nickel orthosilicate in Fd3̄m (temperature: 300) was studied in Boltzmann equation in r²SCAN+U (remark: without scattering by spins), where its average lattice thermal conductivity at 300 K (r2SCAN+U) equals 28.1 W m⁻¹ K⁻¹, its smallest principal value of the lattice thermal conductivity tensor at 300 K from the Boltzmann transport equation with r²SCAN+U equals 28.06 W m⁻¹ K⁻¹ and its r2SCAN+U Boltzmann-transport phonon thermal conductivity anisotropy factor (highest/lowest direction) at T = 300 K equals 1.00.